Relaxed structures from a DFT study of cyclo[CH2CHCHCHCHCH] adsorbed on Ru(10-15) precovered with 11.8 O per nm²

They can include metastable forms and reference structures, such as a clean host or a free molecule. Learned potentials proposed many of the starting structures, and made any amorphous part.

A slab (C6H7O16Ru80), relaxed in rev-vdW-DF2 with the first 40 atoms held:
109
Lattice="12.5651 0 0 -1.1695 10.7792 0 0 0 25" pbc="T T F"
Ru 6.883 0.747 6
Ru 6.591 3.442 6
Ru 6.299 6.136 6
Ru 6.006 8.831 6
Ru 0.308 0.034 6.134
Ru 0.016 2.728 6.134
Ru -0.276 5.423 6.134
Ru -0.569 8.118 6.134
Ru 4.544 1.856 6.803
Ru 4.252 4.551 6.803
Ru 3.96 7.246 6.803
Ru 3.667 9.941 6.803
Ru 10.535 1.143 6.937
Ru 10.242 3.838 6.937
Ru 9.95 6.533 6.937
Ru 9.657 9.227 6.937
Ru 2.498 0.271 7.607
Ru 2.205 2.966 7.607
Ru 1.913 5.661 7.607
Ru 1.621 8.355 7.607
Ru 8.196 2.252 7.741
Ru 7.903 4.947 7.741
Ru 7.611 7.642 7.741
Ru 7.318 10.337 7.741
Ru 0.159 1.381 8.411
Ru -0.134 4.075 8.411
Ru -0.426 6.77 8.411
Ru -0.718 9.465 8.411
Ru 6.149 0.667 8.544
Ru 5.857 3.362 8.544
Ru 5.564 6.057 8.544
Ru 5.272 8.752 8.544
Ru 10.385 2.49 9.214
Ru 10.092 5.185 9.214
Ru 9.8 7.88 9.214
Ru 9.508 10.574 9.214
Ru 3.81 1.777 9.348
Ru 3.518 4.471 9.348
Ru 3.225 7.166 9.348
Ru 2.933 9.861 9.348
Ru 8.352 0.915 9.98
Ru 8.081 3.602 9.983
Ru 7.776 6.287 9.986
Ru 7.487 8.993 9.99
Ru 1.751 0.207 10.119
Ru 1.464 2.87 10.128
Ru 1.158 5.584 10.097
Ru 0.867 8.26 10.101
Ru 5.982 2.018 10.822
Ru 5.683 4.695 10.825
Ru 5.366 7.381 10.811
Ru 5.072 10.116 10.814
Ru 11.975 1.305 10.9
Ru 11.684 3.988 10.92
Ru 11.393 6.69 10.918
Ru 11.116 9.392 10.937
Ru 3.587 3.111 11.525
Ru 4.001 0.451 11.675
Ru 3.428 5.806 11.709
Ru 3.09 8.507 11.651
Ru 9.679 2.435 11.796
Ru 9.371 5.102 11.804
Ru 9.106 7.81 11.807
Ru 8.834 10.48 11.804
Ru 1.274 4.238 12.326
Ru 0.961 6.945 12.4
Ru 6.7 8.909 12.442
Ru 0.699 9.556 12.371
Ru 1.489 1.606 12.454
Ru 7.532 0.793 12.587
Ru 7.185 3.505 12.584
Ru 6.922 6.233 12.572
O 9.423 1.024 13.19
Ru 11.922 2.792 13.209
O 9.045 3.712 13.203
O 8.779 6.409 13.192
O 8.453 9.093 13.238
Ru 11.064 10.625 13.232
O 2.807 0.336 13.268
Ru 11.634 5.356 13.284
O 2.219 5.644 13.326
Ru 11.346 8.035 13.295
O 1.996 8.383 13.34
Ru 4.518 10.059 13.346
O 4.072 3.181 13.417
Ru 4.815 7.327 13.354
Ru 5.451 1.79 13.616
Ru 5.136 4.825 13.659
O 0.464 1.407 14.206
O 6.51 3.427 14.393
O 6.774 0.6 14.455
O 6.185 6.292 14.452
O 11.291 6.672 14.632
O 11.716 3.941 14.671
O 4.533 8.682 14.65
O 10.993 9.418 14.654
H 2.682 1.071 15.587
H 1.412 3.198 15.607
C 2.496 3.214 15.735
H 2.604 5.376 15.696
C 3.212 2.007 15.773
C 3.166 4.449 15.825
C 4.591 1.993 16.027
C 4.542 4.495 16.078
H 5.074 1.044 16.275
H 5.002 5.448 16.353
H 6.287 3.271 16.507
C 5.195 3.245 16.591
H 4.989 3.224 17.689

A slab (C6H7O16Ru80), relaxed in rev-vdW-DF2 with the first 40 atoms held:
109
Lattice="12.5651 0 0 -1.1695 10.7792 0 0 0 25" pbc="T T F"
Ru 6.883 0.747 6
Ru 6.591 3.442 6
Ru 6.299 6.136 6
Ru 6.006 8.831 6
Ru 0.308 0.034 6.134
Ru 0.016 2.728 6.134
Ru -0.276 5.423 6.134
Ru -0.569 8.118 6.134
Ru 4.544 1.856 6.803
Ru 4.252 4.551 6.803
Ru 3.96 7.246 6.803
Ru 3.667 9.941 6.803
Ru 10.535 1.143 6.937
Ru 10.242 3.838 6.937
Ru 9.95 6.533 6.937
Ru 9.657 9.227 6.937
Ru 2.498 0.271 7.607
Ru 2.205 2.966 7.607
Ru 1.913 5.661 7.607
Ru 1.621 8.355 7.607
Ru 8.196 2.252 7.741
Ru 7.903 4.947 7.741
Ru 7.611 7.642 7.741
Ru 7.318 10.337 7.741
Ru 0.159 1.381 8.411
Ru -0.134 4.075 8.411
Ru -0.426 6.77 8.411
Ru -0.718 9.465 8.411
Ru 6.149 0.667 8.544
Ru 5.857 3.362 8.544
Ru 5.564 6.057 8.544
Ru 5.272 8.752 8.544
Ru 10.385 2.49 9.214
Ru 10.092 5.185 9.214
Ru 9.8 7.88 9.214
Ru 9.508 10.574 9.214
Ru 3.81 1.777 9.348
Ru 3.518 4.471 9.348
Ru 3.225 7.166 9.348
Ru 2.933 9.861 9.348
Ru 8.353 0.916 9.977
Ru 8.07 3.601 9.999
Ru 7.775 6.286 9.987
Ru 7.483 8.991 9.982
Ru 1.747 0.202 10.118
Ru 1.458 2.872 10.126
Ru 1.153 5.585 10.089
Ru 0.86 8.265 10.107
Ru 5.991 2.011 10.824
Ru 5.695 4.704 10.823
Ru 5.372 7.389 10.806
Ru 5.08 10.11 10.806
Ru 11.982 1.3 10.919
Ru 11.681 3.989 10.918
Ru 11.397 6.692 10.927
Ru 11.116 9.389 10.94
Ru 3.56 3.106 11.548
Ru 3.986 0.439 11.645
Ru 3.09 8.509 11.629
Ru 3.397 5.814 11.678
Ru 9.679 2.435 11.804
Ru 9.37 5.1 11.813
Ru 9.109 7.813 11.798
Ru 8.833 10.474 11.792
Ru 1.276 4.255 12.312
Ru 1.503 1.611 12.437
Ru 0.976 6.923 12.403
Ru 6.719 8.912 12.44
Ru 0.7 9.562 12.391
Ru 7.549 0.787 12.579
Ru 7.191 3.506 12.645
Ru 6.931 6.239 12.571
O 9.436 1.013 13.191
Ru 11.935 2.8 13.208
O 9.042 3.71 13.222
O 8.78 6.418 13.196
O 8.503 9.1 13.236
Ru 11.061 10.657 13.206
O 2.826 0.35 13.268
Ru 11.623 5.341 13.271
O 2.248 5.626 13.347
Ru 4.809 7.316 13.327
Ru 11.348 8.041 13.294
O 1.996 8.378 13.32
Ru 4.517 10.06 13.318
Ru 5.435 1.81 13.474
O 3.983 3.155 13.499
Ru 5.109 4.788 13.482
O 0.476 1.403 14.182
O 6.688 0.674 14.425
O 6.086 6.171 14.432
O 6.314 3.41 14.455
O 11.274 6.689 14.604
O 4.541 8.681 14.623
O 11.652 3.94 14.66
O 11.283 9.431 14.815
H 10.558 9.343 15.486
H 6.425 9.245 15.8
H 7.709 7.168 16.247
C 7.418 9.308 16.249
H 8.572 0.686 16.334
C 8.132 8.138 16.515
C 7.962 10.556 16.564
C 9.387 8.213 17.126
C 9.214 10.635 17.176
H 9.953 7.302 17.328
H 10.812 0.828 17.427
C 9.922 9.462 17.469
H 10.897 9.521 17.957

A slab (C6H7O16Ru80), relaxed in rev-vdW-DF2 with the first 40 atoms held:
109
Lattice="12.5651 0 0 -1.1695 10.7792 0 0 0 25" pbc="T T F"
Ru 6.883 0.747 6
Ru 6.591 3.442 6
Ru 6.299 6.136 6
Ru 6.006 8.831 6
Ru 0.308 0.034 6.134
Ru 0.016 2.728 6.134
Ru -0.276 5.423 6.134
Ru -0.569 8.118 6.134
Ru 4.544 1.856 6.803
Ru 4.252 4.551 6.803
Ru 3.96 7.246 6.803
Ru 3.667 9.941 6.803
Ru 10.535 1.143 6.937
Ru 10.242 3.838 6.937
Ru 9.95 6.533 6.937
Ru 9.657 9.227 6.937
Ru 2.498 0.271 7.607
Ru 2.205 2.966 7.607
Ru 1.913 5.661 7.607
Ru 1.621 8.355 7.607
Ru 8.196 2.252 7.741
Ru 7.903 4.947 7.741
Ru 7.611 7.642 7.741
Ru 7.318 10.337 7.741
Ru 0.159 1.381 8.411
Ru -0.134 4.075 8.411
Ru -0.426 6.77 8.411
Ru -0.718 9.465 8.411
Ru 6.149 0.667 8.544
Ru 5.857 3.362 8.544
Ru 5.564 6.057 8.544
Ru 5.272 8.752 8.544
Ru 10.385 2.49 9.214
Ru 10.092 5.185 9.214
Ru 9.8 7.88 9.214
Ru 9.508 10.574 9.214
Ru 3.81 1.777 9.348
Ru 3.518 4.471 9.348
Ru 3.225 7.166 9.348
Ru 2.933 9.861 9.348
Ru 8.353 0.914 9.978
Ru 8.07 3.601 9.999
Ru 7.775 6.286 9.986
Ru 7.49 8.993 9.989
Ru 1.745 0.204 10.116
Ru 1.464 2.872 10.131
Ru 1.153 5.583 10.094
Ru 0.862 8.261 10.105
Ru 5.992 2.011 10.817
Ru 5.699 4.699 10.809
Ru 5.37 7.383 10.803
Ru 5.075 10.11 10.806
Ru 11.977 1.305 10.904
Ru 11.681 3.99 10.916
Ru 11.394 6.69 10.921
Ru 11.121 9.396 10.945
Ru 3.983 0.44 11.644
Ru 3.567 3.106 11.557
Ru 3.087 8.506 11.634
Ru 3.402 5.812 11.68
Ru 9.677 2.437 11.803
Ru 9.371 5.102 11.807
Ru 9.109 7.813 11.808
Ru 8.84 10.479 11.803
Ru 1.267 4.244 12.325
Ru 0.963 6.937 12.409
Ru 6.701 8.911 12.446
Ru 0.707 9.565 12.382
Ru 1.496 1.605 12.453
Ru 7.543 0.787 12.577
Ru 7.185 3.499 12.639
Ru 6.925 6.233 12.569
O 9.426 1.02 13.191
Ru 11.924 2.785 13.201
O 9.034 3.715 13.214
O 8.777 6.411 13.194
O 8.455 9.094 13.237
Ru 11.076 10.636 13.245
O 2.834 0.349 13.279
Ru 11.619 5.361 13.276
O 2.23 5.63 13.341
Ru 4.81 7.32 13.328
Ru 11.351 8.044 13.305
O 2.001 8.38 13.336
Ru 4.517 10.061 13.323
Ru 5.423 1.819 13.466
O 3.941 3.137 13.522
Ru 5.1 4.785 13.488
O 0.487 1.436 14.212
O 6.676 0.685 14.423
O 6.099 6.182 14.429
O 6.301 3.409 14.458
O 11.587 3.925 14.648
O 11.297 6.674 14.642
O 4.56 8.683 14.637
O 11.037 9.425 14.669
H 4.194 4.891 15.269
H 3.196 2.798 16.412
H 0.752 3.266 16.427
C 3.781 4.914 16.414
C 2.824 3.823 16.452
C 1.473 4.083 16.459
C 1.014 5.412 16.494
H -0.059 5.607 16.474
C 3.267 6.266 16.548
C 1.91 6.496 16.54
H 3.977 7.095 16.572
H 1.523 7.516 16.568
H 4.756 4.721 16.888

A slab (C6H7O16Ru80), relaxed in rev-vdW-DF2 with the first 40 atoms held:
109
Lattice="12.5651 0 0 -1.1695 10.7792 0 0 0 25" pbc="T T F"
Ru 6.883 0.747 6
Ru 6.591 3.442 6
Ru 6.299 6.136 6
Ru 6.006 8.831 6
Ru 0.308 0.034 6.134
Ru 0.016 2.728 6.134
Ru -0.276 5.423 6.134
Ru -0.569 8.118 6.134
Ru 4.544 1.856 6.803
Ru 4.252 4.551 6.803
Ru 3.96 7.246 6.803
Ru 3.667 9.941 6.803
Ru 10.535 1.143 6.937
Ru 10.242 3.838 6.937
Ru 9.95 6.533 6.937
Ru 9.657 9.227 6.937
Ru 2.498 0.271 7.607
Ru 2.205 2.966 7.607
Ru 1.913 5.661 7.607
Ru 1.621 8.355 7.607
Ru 8.196 2.252 7.741
Ru 7.903 4.947 7.741
Ru 7.611 7.642 7.741
Ru 7.318 10.337 7.741
Ru 0.159 1.381 8.411
Ru -0.134 4.075 8.411
Ru -0.426 6.77 8.411
Ru -0.718 9.465 8.411
Ru 6.149 0.667 8.544
Ru 5.857 3.362 8.544
Ru 5.564 6.057 8.544
Ru 5.272 8.752 8.544
Ru 10.385 2.49 9.214
Ru 10.092 5.185 9.214
Ru 9.8 7.88 9.214
Ru 9.508 10.574 9.214
Ru 3.81 1.777 9.348
Ru 3.518 4.471 9.348
Ru 3.225 7.166 9.348
Ru 2.933 9.861 9.348
Ru 8.352 0.914 9.98
Ru 8.078 3.601 9.985
Ru 7.778 6.288 9.986
Ru 7.472 8.99 9.974
Ru 1.762 0.187 10.14
Ru 1.461 2.883 10.123
Ru 1.157 5.575 10.081
Ru 0.874 8.281 10.124
Ru 5.981 2.017 10.828
Ru 5.691 4.699 10.821
Ru 5.367 7.384 10.813
Ru 5.079 10.111 10.813
Ru 11.971 1.297 10.91
Ru 11.676 3.988 10.906
Ru 11.403 6.698 10.929
Ru 11.106 9.397 10.916
Ru 3.582 3.118 11.528
Ru 3.089 8.512 11.638
Ru 3.993 0.442 11.665
Ru 3.433 5.799 11.726
Ru 9.679 2.434 11.798
Ru 9.368 5.101 11.8
Ru 9.117 7.805 11.799
Ru 8.841 10.487 11.797
Ru 1.268 4.253 12.315
Ru 1.516 1.643 12.435
Ru 0.996 6.879 12.383
Ru 6.727 8.913 12.433
Ru 0.678 9.567 12.511
Ru 7.537 0.79 12.58
Ru 7.189 3.509 12.596
Ru 6.922 6.236 12.573
O 9.421 1.018 13.193
Ru 11.923 2.778 13.206
O 9.051 3.715 13.207
O 8.784 6.408 13.192
Ru 11.347 7.936 13.238
O 8.514 9.102 13.236
Ru 11.033 10.733 13.21
O 2.844 0.399 13.273
Ru 11.62 5.352 13.287
O 2.027 8.34 13.307
Ru 4.527 10.058 13.338
O 4.073 3.182 13.43
O 2.244 5.625 13.351
Ru 4.821 7.334 13.352
Ru 5.453 1.799 13.551
Ru 5.132 4.837 13.683
O 0.484 1.447 14.208
O -0.408 9.472 14.244
O 6.737 0.631 14.449
O 6.49 3.426 14.405
O 6.198 6.308 14.45
O 11.725 3.944 14.664
O 11.338 6.721 14.661
O 4.539 8.69 14.651
H 1.364 3.385 15.63
H 2.584 1.219 15.702
H 2.606 5.529 15.686
C 2.446 3.378 15.779
C 3.144 4.591 15.836
C 3.131 2.145 15.885
C 4.529 4.609 16.076
C 4.475 2.112 16.211
H 5.005 5.558 16.335
H 4.969 1.159 16.418
H 6.237 3.337 16.51
C 5.148 3.369 16.646
H 5.005 3.438 17.753

A slab (C6H7O16Ru80), relaxed in rev-vdW-DF2 with the first 40 atoms held:
109
Lattice="12.5651 0 0 -1.1695 10.7792 0 0 0 25" pbc="T T F"
Ru 6.883 0.747 6
Ru 6.591 3.442 6
Ru 6.299 6.136 6
Ru 6.006 8.831 6
Ru 0.308 0.034 6.134
Ru 0.016 2.728 6.134
Ru -0.276 5.423 6.134
Ru -0.569 8.118 6.134
Ru 4.544 1.856 6.803
Ru 4.252 4.551 6.803
Ru 3.96 7.246 6.803
Ru 3.667 9.941 6.803
Ru 10.535 1.143 6.937
Ru 10.242 3.838 6.937
Ru 9.95 6.533 6.937
Ru 9.657 9.227 6.937
Ru 2.498 0.271 7.607
Ru 2.205 2.966 7.607
Ru 1.913 5.661 7.607
Ru 1.621 8.355 7.607
Ru 8.196 2.252 7.741
Ru 7.903 4.947 7.741
Ru 7.611 7.642 7.741
Ru 7.318 10.337 7.741
Ru 0.159 1.381 8.411
Ru -0.134 4.075 8.411
Ru -0.426 6.77 8.411
Ru -0.718 9.465 8.411
Ru 6.149 0.667 8.544
Ru 5.857 3.362 8.544
Ru 5.564 6.057 8.544
Ru 5.272 8.752 8.544
Ru 10.385 2.49 9.214
Ru 10.092 5.185 9.214
Ru 9.8 7.88 9.214
Ru 9.508 10.574 9.214
Ru 3.81 1.777 9.348
Ru 3.518 4.471 9.348
Ru 3.225 7.166 9.348
Ru 2.933 9.861 9.348
Ru 8.352 0.915 9.98
Ru 8.08 3.602 9.984
Ru 7.776 6.287 9.986
Ru 7.487 8.993 9.99
Ru 1.751 0.207 10.119
Ru 1.463 2.87 10.128
Ru 1.158 5.584 10.097
Ru 0.867 8.26 10.101
Ru 5.982 2.019 10.823
Ru 5.683 4.695 10.824
Ru 5.366 7.381 10.811
Ru 5.072 10.116 10.813
Ru 11.975 1.305 10.9
Ru 11.683 3.988 10.92
Ru 11.393 6.69 10.918
Ru 11.116 9.392 10.937
Ru 3.587 3.111 11.525
Ru 4.001 0.451 11.674
Ru 3.428 5.807 11.708
Ru 3.089 8.507 11.651
Ru 9.679 2.435 11.797
Ru 9.371 5.102 11.804
Ru 9.106 7.81 11.807
Ru 8.834 10.48 11.804
Ru 1.274 4.238 12.326
Ru 0.961 6.945 12.4
Ru 6.699 8.91 12.442
Ru 0.7 9.557 12.371
Ru 1.489 1.606 12.454
Ru 7.533 0.793 12.586
Ru 7.184 3.506 12.585
Ru 6.921 6.233 12.572
O 9.422 1.023 13.19
Ru 11.922 2.792 13.209
O 9.044 3.712 13.203
O 8.779 6.408 13.192
O 8.453 9.093 13.238
Ru 11.064 10.625 13.232
O 2.808 0.337 13.27
Ru 11.634 5.356 13.284
O 2.219 5.645 13.325
Ru 11.346 8.034 13.295
O 1.996 8.383 13.34
Ru 4.518 10.059 13.345
O 4.071 3.179 13.418
Ru 4.814 7.327 13.354
Ru 5.452 1.791 13.611
Ru 5.132 4.827 13.66
O 0.464 1.407 14.206
O 6.506 3.429 14.394
O 6.771 0.603 14.454
O 6.185 6.293 14.452
O 11.291 6.672 14.632
O 11.715 3.941 14.671
O 4.533 8.683 14.651
O 10.992 9.417 14.653
H 2.707 1.06 15.609
H 1.404 3.166 15.613
C 2.487 3.202 15.742
H 2.559 5.362 15.683
C 3.223 2.004 15.792
C 3.137 4.446 15.82
C 4.597 2.016 16.056
C 4.514 4.518 16.065
H 5.103 1.078 16.301
H 4.954 5.481 16.336
H 6.277 3.322 16.509
C 5.185 3.285 16.597
H 4.984 3.279 17.696

A slab (O16Ru80), relaxed in rev-vdW-DF2 with the first 40 atoms held:
96
Lattice="12.5651 0 0 -1.1695 10.7792 0 0 0 25" pbc="T T F"
Ru 6.883 0.747 6
Ru 6.591 3.442 6
Ru 6.299 6.136 6
Ru 6.006 8.831 6
Ru 0.308 0.034 6.134
Ru 0.016 2.728 6.134
Ru -0.276 5.423 6.134
Ru -0.569 8.118 6.134
Ru 4.544 1.856 6.803
Ru 4.252 4.551 6.803
Ru 3.96 7.246 6.803
Ru 3.667 9.941 6.803
Ru 10.535 1.143 6.937
Ru 10.242 3.838 6.937
Ru 9.95 6.533 6.937
Ru 9.657 9.227 6.937
Ru 2.498 0.271 7.607
Ru 2.205 2.966 7.607
Ru 1.913 5.661 7.607
Ru 1.621 8.355 7.607
Ru 8.196 2.252 7.741
Ru 7.903 4.947 7.741
Ru 7.611 7.642 7.741
Ru 7.318 10.337 7.741
Ru 0.159 1.381 8.411
Ru -0.134 4.075 8.411
Ru -0.426 6.77 8.411
Ru -0.718 9.465 8.411
Ru 6.149 0.667 8.544
Ru 5.857 3.362 8.544
Ru 5.564 6.057 8.544
Ru 5.272 8.752 8.544
Ru 10.385 2.49 9.214
Ru 10.092 5.185 9.214
Ru 9.8 7.88 9.214
Ru 9.508 10.574 9.214
Ru 3.81 1.777 9.348
Ru 3.518 4.471 9.348
Ru 3.225 7.166 9.348
Ru 2.933 9.861 9.348
Ru 8.352 0.915 9.975
Ru 8.071 3.6 9.998
Ru 7.775 6.286 9.985
Ru 7.491 8.993 9.989
Ru 1.745 0.203 10.115
Ru 1.459 2.872 10.129
Ru 1.151 5.583 10.094
Ru 0.863 8.262 10.105
Ru 5.992 2.011 10.82
Ru 5.692 4.7 10.821
Ru 5.369 7.386 10.804
Ru 5.076 10.11 10.805
Ru 11.976 1.303 10.902
Ru 11.682 3.987 10.92
Ru 11.396 6.692 10.92
Ru 11.122 9.397 10.944
Ru 3.563 3.104 11.545
Ru 3.986 0.44 11.646
Ru 3.09 8.507 11.629
Ru 3.4 5.814 11.671
Ru 9.68 2.435 11.806
Ru 9.37 5.099 11.815
Ru 9.112 7.81 11.806
Ru 8.839 10.48 11.801
Ru 1.273 4.245 12.322
Ru 1.504 1.6 12.447
Ru 0.971 6.93 12.411
Ru 6.699 8.907 12.447
Ru 0.707 9.566 12.385
Ru 7.546 0.788 12.578
Ru 7.191 3.504 12.645
Ru 6.927 6.234 12.568
O 9.427 1.016 13.191
Ru 11.93 2.792 13.214
O 9.041 3.71 13.222
O 8.773 6.414 13.194
O 8.45 9.091 13.228
Ru 11.068 10.63 13.248
O 2.838 0.35 13.277
Ru 11.628 5.359 13.282
O 2.247 5.625 13.336
Ru 4.811 7.315 13.331
Ru 11.347 8.027 13.293
O 2.004 8.38 13.324
Ru 4.52 10.058 13.324
Ru 5.434 1.809 13.473
O 3.976 3.151 13.497
Ru 5.106 4.784 13.479
O 0.486 1.414 14.188
O 6.69 0.676 14.421
O 6.31 3.409 14.449
O 6.083 6.162 14.426
O 11.241 6.669 14.623
O 4.584 8.682 14.626
O 10.937 9.409 14.639
O 11.658 3.938 14.654
